ωB97M-V/SMD//B3LYP-D4 with no outer waters predicts that aqueous [Ga(CN)(H2O)5]²⁺ (octahedral, singlet, ligand bound by 1 C; ligand, in any protonation state: cyanide) has an ε_HOMO of -12.157 eV, an E(LUMO) (may correspond to a diffuse state) of 0.249 eV, a ΔE_solv (continuum model) of -1089.4 kJ mol⁻¹ and a total dipole moment (COM origin) of 18.68 D. ωB97M-V/SMD//B3LYP-D4 with no outer waters gives [Ta(C2H2O3)(OH)3(H2O)](aq) (distorted octahedral, singlet, ligand bound by 1 alcohol O and 1 carboxyl O; ligand, in any protonation state: glycolate) an ε_HOMO of -10.156 eV, an E(LUMO) (may correspond to a diffuse state) of 0.698 eV, a ΔE_solv (continuum model) of -155.9 kJ mol⁻¹ and a total dipole moment of 10.25 D. ωB97M-V/SMD//B3LYP-D4 with no outer waters predicts that aqueous C7H5N2⁻ (singlet; ligand, in any protonation state: benzimidazole) has an ε_HOMO of -7.773 eV, an E(LUMO) (may correspond to a diffuse state) of 1.339 eV, a ΔE_solv (continuum model) of -243.6 kJ mol⁻¹ and a total dipole moment (COM origin) of 5.14 D. ωB97M-V/SMD//B3LYP-D4 with no outer waters gives [MoO2(C6H5O2)(OH)(H2O)](aq) (distorted octahedral, singlet, ligand bound by 1 phenolic O and 1 phenolic OH, protonated at coordinated phenolic O; ligand, in any protonation state: catecholate) an ε_HOMO of -8.433 eV, an E(LUMO) (may correspond to a diffuse state) of 0.033 eV, a ΔE_solv (continuum model) of -129.3 kJ mol⁻¹ and a total dipole moment of 12.68 D. ωB97M-V/SMD//B3LYP-D4 with no outer waters gives [PtCl3(OH)]²⁻(aq) (singlet square-planar complex) an ε_HOMO of -8.060 eV, an E(LUMO) (may correspond to a diffuse state) of 0.866 eV, a ΔE_solv (continuum model) of -767.6 kJ mol⁻¹ and a total dipole moment (COM origin) of 1.88 D. ωB97M-V/SMD//B3LYP-D4 with no outer waters gives aqueous [Ga(CH5N)(H2O)5]³⁺ (octahedral, singlet, ligand bound by 1 amine N; ligand, in any protonation state: methylamine) an ε_HOMO of -12.185 eV, an E(LUMO) (may correspond to a diffuse state) of 0.106 eV, a ΔE_solv (continuum model) of -1935.0 kJ mol⁻¹ and a total dipole moment (COM origin) of 7.49 D. ωB97M-V/SMD//B3LYP-D4 with no outer waters gives [W(OH)4(H2O)2](aq) (distorted octahedral, triplet) an ε_HOMO of -6.897 eV, an E(LUMO) (may correspond to a diffuse state) of 0.613 eV, a ΔE_solv (continuum model) of -183.7 kJ mol⁻¹ and a total dipole moment of 13.41 D. ωB97M-V/SMD//B3LYP-D4 with no outer waters predicts that [TeO(C2H3O2)(OH)4]⁻(aq) (octahedral, singlet, ligand bound by 1 carboxyl O; ligand, in any protonation state: acetate) has an ε_HOMO of -10.438 eV, an E(LUMO) (may correspond to a diffuse state) of -0.134 eV, a ΔE_solv (continuum model) of -292.8 kJ mol⁻¹ and a total dipole moment (COM origin) of 4.95 D. ωB97M-V/SMD//B3LYP-D4 with no outer waters predicts that [TeCl6]²⁻(aq) (octahedral, spin multiplicity 1) has an ε_HOMO of -8.422 eV, an E(LUMO) (may correspond to a diffuse state) of -0.183 eV, a ΔE_solv (continuum model) of -644.4 kJ mol⁻¹ and a total dipole moment (COM origin) of 0.04 D. ωB97M-V/SMD//B3LYP-D4 with no outer waters predicts that [Ni(H3SiO4)2(H2O)4](aq) (octahedral, triplet, ligand bound by 1 O and 1 OH, protonated at O ×5 and coordinated O; ligand, in any protonation state: silicate) has an ε_HOMO of -10.137 eV, an E(LUMO) (may correspond to a diffuse state) of 0.452 eV, a ΔE_solv (continuum model) of -264.2 kJ mol⁻¹ and a total dipole moment of 22.40 D. ωB97M-V/SMD//B3LYP-D4 with no outer waters gives [Ga(HO2)(H2O)5]2+ in water (octahedral, singlet, ligand bound by 1 O, protonated at O; ligand, in any protonation state: peroxide) an ε_HOMO of -10.285 eV, an E(LUMO) (may correspond to a diffuse state) of 0.216 eV, a ΔE_solv (continuum model) of -998.5 kJ mol⁻¹ and a total dipole moment (COM origin) of 9.33 D. ωB97M-V/SMD//B3LYP-D4 with no outer waters predicts that the solute H4SiO4 in liquid H2O (singlet, protonated at O ×4; ligand, in any protonation state: silicate) has an ε_HOMO of -11.719 eV, an E(LUMO) (may correspond to a diffuse state) of 0.585 eV, a ΔE_solv (continuum model) of -61.8 kJ mol⁻¹ and a total dipole moment of 0.04 D. ωB97M-V/SMD//B3LYP-D4 with no outer waters predicts that [Co(C2H2N3)(H2O)5]⁺ in aqueous solution (octahedral, quartet, ligand bound by 1 ring N; ligand, in any protonation state: 1,2,3-triazole) has an ε_HOMO of -9.290 eV, an E(LUMO) (may correspond to a diffuse state) of 0.512 eV, a ΔE_solv (continuum model) of -328.9 kJ mol⁻¹ and a total dipole moment (COM origin) of 10.74 D. ωB97M-V/SMD//B3LYP-D4 with no outer waters gives [Mn(C6H5O7)(H2O)4]⁻(aq) (octahedral, sextet, ligand bound by 2 carboxyl O, protonated at alcohol O; ligand, in any protonation state: citrate) an ε_HOMO of -9.089 eV, an E(LUMO) (may correspond to a diffuse state) of 0.582 eV, a ΔE_solv (continuum model) of -487.3 kJ mol⁻¹ and a total dipole moment (COM origin) of 29.66 D. ωB97M-V/SMD//B3LYP-D4 with no outer waters predicts that [Sb(C3H2O4)(OH)(H2O)](aq) (seesaw, singlet, ligand bound by 2 carboxyl O; ligand, in any protonation state: malonate) has an ε_HOMO of -10.308 eV, an E(LUMO) (may correspond to a diffuse state) of 0.584 eV, a ΔE_solv (continuum model) of -174.9 kJ mol⁻¹ and a total dipole moment of 16.50 D. ωB97M-V/SMD//B3LYP-D4 with no outer waters predicts that aqueous [Pb(HO2)3]⁻ (distorted trigonal pyramidal, singlet, ligand bound by 3 O, protonated at O ×3; ligand, in any protonation state: peroxide) has an ε_HOMO of -8.880 eV, an E(LUMO) (may correspond to a diffuse state) of 0.718 eV, a ΔE_solv (continuum model) of -337.5 kJ mol⁻¹ and a total dipole moment (COM origin) of 15.42 D. ωB97M-V/SMD//B3LYP-D4 with no outer waters gives aqueous [MoO2(O2)(H2O)2] (roughly trigonal prismatic, singlet, ligand bound by 2 O; ligand, in any protonation state: peroxide) an ε_HOMO of -9.849 eV, an E(LUMO) (may correspond to a diffuse state) of 0.186 eV, a ΔE_solv (continuum model) of -141.4 kJ mol⁻¹ and a total dipole moment of 4.83 D. ωB97M-V/SMD//B3LYP-D4 with no outer waters predicts that [Zn(NO3)(OH)(H2O)3](aq) (distorted octahedral, singlet, ligand bound by 2 O; ligand, in any protonation state: nitrate) has an ε_HOMO of -10.168 eV, an E(LUMO) (may correspond to a diffuse state) of 0.545 eV, a ΔE_solv (continuum model) of -177.0 kJ mol⁻¹ and a total dipole moment of 11.65 D. ωB97M-V/SMD//B3LYP-D4 with no outer waters gives aqueous [CoF3(OH)(H2O)2]⁻ (octahedral, singlet) (remark: a species may have a lower form) an ε_HOMO of -9.900 eV, an E(LUMO) (may correspond to a diffuse state) of 0.677 eV, a ΔE_solv (continuum model) of -365.6 kJ mol⁻¹ and a total dipole moment (COM origin) of 9.21 D. ωB97M-V/SMD//B3LYP-D4 with no outer waters gives aqueous [Rh(OH)4(H2O)2]⁻ (octahedral, singlet) an ε_HOMO of -8.604 eV, an E(LUMO) (may correspond to a diffuse state) of 0.727 eV, a ΔE_solv (continuum model) of -383.1 kJ mol⁻¹ and a total dipole moment (COM origin) of 5.99 D. ωB97M-V/SMD//B3LYP-D4 with no outer waters predicts that [Ni(H2PO4)2(H2O)4](aq) (octahedral, triplet, ligand bound by 2 phosphoryl O, protonated at phosphoryl O ×4; ligand, in any protonation state: phosphate) has an ε_HOMO of -10.406 eV, an E(LUMO) (may correspond to a diffuse state) of 0.545 eV, a ΔE_solv (continuum model) of -195.2 kJ mol⁻¹ and a total dipole moment of 15.57 D. ωB97M-V/SMD//B3LYP-D4 with no outer waters gives [In(C4H5O4)(OH)(H2O)4]⁺ in aqueous solution (octahedral, singlet, ligand bound by 1 carboxyl O, protonated at carboxyl O; ligand, in any protonation state: succinate) an ε_HOMO of -10.486 eV, an E(LUMO) (may correspond to a diffuse state) of 0.105 eV, a ΔE_solv (continuum model) of -423.1 kJ mol⁻¹ and a total dipole moment (COM origin) of 17.38 D. ωB97M-V/SMD//B3LYP-D4 with no outer waters gives [Ga(NH3)5(H2O)]³⁺(aq) (octahedral, spin multiplicity 1) an ε_HOMO of -11.695 eV, an E(LUMO) (may correspond to a diffuse state) of 0.238 eV, a ΔE_solv (continuum model) of -1826.5 kJ mol⁻¹ and a total dipole moment (COM origin) of 1.66 D. ωB97M-V/SMD//B3LYP-D4 with no outer waters gives [ZnF2(OH)(H2O)]⁻(aq) (T-4 geometry, singlet spin state) an ε_HOMO of -10.133 eV, an E(LUMO) (may correspond to a diffuse state) of 0.792 eV, a ΔE_solv (continuum model) of -341.6 kJ mol⁻¹ and a total dipole moment (COM origin) of 9.19 D. ωB97M-V/SMD//B3LYP-D4 with no outer waters gives [Sb(H2SiO4)(OH)2(H2O)]⁻(aq) (seesaw, singlet, ligand bound by 1 O, protonated at O ×2; ligand, in any protonation state: silicate) an ε_HOMO of -9.441 eV, an E(LUMO) (may correspond to a diffuse state) of 0.805 eV, a ΔE_solv (continuum model) of -337.9 kJ mol⁻¹ and a total dipole moment (COM origin) of 10.50 D. ωB97M-V/SMD//B3LYP-D4 with no outer waters gives [Ni(C6H8N3O2)(H2O)3]⁺ in aqueous solution (octahedral, triplet, ligand bound by 1 amine N, 1 carboxyl O and 1 ring N, protonated at ring N; ligand, in any protonation state: L-histidinate) an ε_HOMO of -8.951 eV, an E(LUMO) (may correspond to a diffuse state) of 0.606 eV, a ΔE_solv (continuum model) of -363.9 kJ mol⁻¹ and a total dipole moment (COM origin) of 15.88 D. ωB97M-V/SMD//B3LYP-D4 with no outer waters gives [Ag(C2H2N3)(H2O)](aq) (linear, singlet, ligand bound by 1 ring N; ligand, in any protonation state: 1,2,4-triazole) an ε_HOMO of -9.254 eV, an E(LUMO) (may correspond to a diffuse state) of 0.551 eV, a ΔE_solv (continuum model) of -120.6 kJ mol⁻¹ and a total dipole moment of 14.18 D. ωB97M-V/SMD//B3LYP-D4 with no outer waters predicts that [Cr(HO2)2(H2O)4]⁺ in aqueous solution (octahedral, quartet, ligand bound by 2 O, protonated at O ×2; ligand, in any protonation state: peroxide) has an ε_HOMO of -9.669 eV, an E(LUMO) (may correspond to a diffuse state) of 0.468 eV, a ΔE_solv (continuum model) of -394.3 kJ mol⁻¹ and a total dipole moment (COM origin) of 10.75 D. ωB97M-V/SMD//B3LYP-D4 with no outer waters predicts that aqueous [Al(C5HF6O2)(H2O)4]²⁺ (octahedral, singlet, ligand bound by 2 carbonyl O; ligand, in any protonation state: hexafluoroacetylacetonate) has an ε_HOMO of -10.241 eV, an E(LUMO) (may correspond to a diffuse state) of -0.948 eV, a ΔE_solv (continuum model) of -962.8 kJ mol⁻¹ and a total dipole moment (COM origin) of 27.98 D. ωB97M-V/SMD//B3LYP-D4 with no outer waters gives aqueous [La(NH2OH)(H2O)7]³⁺ (dodecahedral, singlet, ligand bound by 1 O on N, protonated at amine N; ligand, in any protonation state: hydroxylamine) an ε_HOMO of -10.580 eV, an E(LUMO) (may correspond to a diffuse state) of 0.210 eV, a ΔE_solv (continuum model) of -1787.2 kJ mol⁻¹ and a total dipole moment (COM origin) of 8.93 D. ωB97M-V/SMD//B3LYP-D4 with no outer waters predicts that [Al(HP2O7)(OH)(H2O)3]⁻(aq) (octahedral, singlet, ligand bound by 2 phosphoryl O, protonated at phosphoryl O; ligand, in any protonation state: pyrophosphate) has an ε_HOMO of -10.041 eV, an E(LUMO) (may correspond to a diffuse state) of 0.545 eV, a ΔE_solv (continuum model) of -518.3 kJ mol⁻¹ and a total dipole moment (COM origin) of 28.96 D. ωB97M-V/SMD//B3LYP-D4 with no outer waters gives [Au(C2H9N2)(OH)]⁺ in aqueous solution (linear, singlet, ligand bound by 1 amine N, protonated at amine N; ligand, in any protonation state: ethylenediamine) an ε_HOMO of -9.649 eV, an E(LUMO) (may correspond to a diffuse state) of 0.950 eV, a ΔE_solv (continuum model) of -386.6 kJ mol⁻¹ and a total dipole moment (COM origin) of 19.75 D.